Compound & Space group & System & Method & Remark & Result \\
\hline
Sr3Si2O7 & I4/mmm & (001) surface & r²SCAN & - & ionization potential (IP) 3.0 eV \\
Hf₇TiO₁₆ & P1, #1 & spin-restricted & r²SCAN0 & - & density 9.58 g/cc \\
SrZnIn₃(112) surface & I4mm, #107 & - & RPBE & relaxed again to a volume 9% larger than its try's & Ead of C using RPBE 3.87 eV \\
Cu₃Si & P6₃/mmc, #194 & - & r²SCAN & −1.00 eV on another face & energy of fluorine adsorption with the regularized-restored SCAN (r²SCAN) functional -0.655 eV \\
Ca2Sn3O8 & C2/m & - & r²SCAN & - & donor level depth EC − ED (hydrogenic model) 83.4 meV; effective donor Bohr radius aD 9.7 Å; effective static dielectric constant seen by a point charge 9.0 \\
GdYAl & Pnma, #62 & - & r²SCAN & - & shear modulus G 25 GPa; elastic modulus 65 GPa \\
KTlO & C2/m, #12 & - & DD-r²SCANH with spin-orbit coupling & - & theoretical electronic band gap 2.6 eV \\
1T-PtTe₂ & - & - & r²SCAN+D4 & - & theoretical band gap Eg of an isolated single layer 0.81 eV \\
Ir₂OsTe₈ & P1̄, #2 & - & r²SCAN+rVV10 & - & degree of elongation of the equilibrium particle shape 1.08; equilibrium crystal shape (ECS) flatness 1.01; mean surface energy of the equilibrium morphology 0.972 J m⁻²; formation energy at a particle size of 5 nm -0.054 eV/atom; sphericity Ψ of the equilibrium particle shape 0.95 \\
MoRe2Se4 & P1 & - & r²SCAN+rVV10 & - & density 8.83 g/cc; formation energy ΔEcp relative to the most competing phases 9 meV/atom; cohesive energy 5.23 eV/atom \\
MgZrO₃(112̄0) surface & R3c, #161 & - & r²SCAN & - & E_vac − E_CBM (semilocal DFT) 2.11 eV; semilocal IP 7.42 eV \\
Zn₅Al₂S₈ & C2, #5 & - & a fit to the RPA's screening (on r²SCAN's bands) & - & inverse range of the dielectric screening 1.27 Å⁻¹ \\